Computed values

Crystal, System, Theory, Remark, Result
amorphous SiO2 with 4.1 OH per nm², "reaction O-H* + RuO4 → O-RuO3(OH)* at a full inhibitor layer of butanoic acid (bound by nPrCOOH + OH* → C4H7O2* + H2O; 3.4 per nm²), 1.45 nm² cell, gas at 10 Pa", transition-state theory on HSE06-D3(BJ)//r²SCAN+rVV10, not checked against measurements; an unconfirmed saddle; one patch of a glass that a learned potential made; the slab has a lower form; with estimated vibrations, "lg(k/s⁻¹) for the reaction starting from the adsorbed state, 250 °C -8.9"
pristine Ru(0001), "reaction [C2F3O2]* + Hf(NMe2)4 → NMe2* + [C2F3O2]Hf(NMe2)3* (Hf(NMe2)4 = tetrakis(dimethylamido)hafnium) at a full inhibitor layer of CF3COOH (bound by CF3COOH → C2O2F3* + ½ H2; 6.3 per nm²), less one molecule per cell,, at a gas pressure of 10 Pa, in a 1.57 nm² simulation cell", transition-state theory on r²SCAN+rVV10, "not checked against measurements; from a constrained structure, not a true saddle; the adsorbed precursor is ionized, so this holds only at about one per cell; with estimated vibrations", "common logarithm of the net per-site reaction rate in s⁻¹ at 150 °C, competition from other reactions ignored -11.4; common logarithm of the net per-site reaction rate in s⁻¹ at 250 °C, competition from other reactions ignored -10.5; common logarithm of the net per-site reaction rate in s⁻¹ at 350 °C, competition from other reactions ignored -9.8"
"TiN(111), with a full layer of O in the places of the next N, and H on one O in three, carrying the product of O-H* + RuO4 → O* and (RuO4·H)*", "reaction RuO3(OH)* + H2 → (RuO3(OH)·H2)* (with its H-H bond parted), slab cell with a surface area of 0.93 nm²", r²SCAN+rVV10, not checked against measurements; a structure isn't fully relaxed; other bonds change too; the path runs on past a lower product; the reference surface relaxed to a lower form, "ΔE, separated reactants → adsorbed products, annealed surface -1.50 eV"
polar orthorhombic (Pca21) HfO2 with Sr on 3.12% of the cation sites and compensating vacancies on 1.56% of the O sites, "(001) film at -3% biaxial strain, one quasi-random Hf31SrO63 cell, single domain, axis 1 the long one and 3 along the polarization as counted from fluorite", DFT (PBEsol), not checked against measurements, elastic tensor component C44 93 GPa; elastic tensor component C55 99 GPa; elastic tensor component C66 141 GPa
non-crystalline HfO2 layer over a non-crystalline SiO2 underlayer, Si atom (bonded to 4 O at 1.61 to 1.65 Å; 2.8 Å from the defect's centre; 1.8 Å into the amorphous SiO2 from the interface) at interstitial H (charge -1; 2.3 Å into the amorphous SiO2 from the interface) in a stack, HSE06 ΔSCF, atoms' shifts narrowly missed their lab check; one small model of the interface; the frozen core made Si's shifts 12% too large in test molecules, Si 2p BE shift vs. the same atom without the defect -0.97 eV
bare bixbyite In2O3(111), "reaction In* + 3 Htfac(g) → In vacancy holding 3 H + In(tfac)3(g) (tfac = trifluoroacetylacetonate) at a top In atom (originally bonded to 5 O), 1.78 nm² cell", HSE06-D3(BJ)//r²SCAN+rVV10, r2SCAN+rVV10 missed its lab check on which materials etch, ΔE_overall per atom removed -1.06 eV
rutile TiO2 with 1 Ti replaced by Al and 1 interstitial hydrogen in a supercell of 8 formula units, "(110) film, 0% biaxial misfit strain, most stable of the configurations tested, P1 phase, ideal rutile frame with a ≤ b, mechanically clamped single domain at 0 K", r²SCAN+rVV10 with PBEsol's Born charges and ε∞, "this method missed its lab check; seems to include a switch that may be irreversible; the cell is polar, so this may be a frozen ferroelectric's response; r2SCAN+rVV10 missed a lab check of how strain shifts anatase's soft mode; undoped rutile TiO2 comes out much too soft", out-of-plane induced polarization at 1 MV/cm (softer sense) 17.44 μC cm⁻²; stored energy density at an out-of-plane field of 1 MV/cm in the softer direction 7.90 J/cm³
O vacancy at the 180° domain wall on (10-10) in wurtzite ZnO, "IDB* boundary (zigzag), defect carrying charge +2, sheet density of one defect per 101 Å², wall translated with a flat profile", r²SCAN+rVV10, not checked against measurements, "ΔE‡ for motion of the undefected domain wall, same area of wall 1.500 eV"